DFT results

Task: estimate the PBEsol result for monoclinic CoCuAl [P21/m, no. 11].
Answer: longitudinal speed of sound in a polycrystal 5.595 km/s, transverse speed of sound in a polycrystal 2.539 km/s and elastic Debye temperature 372.4 K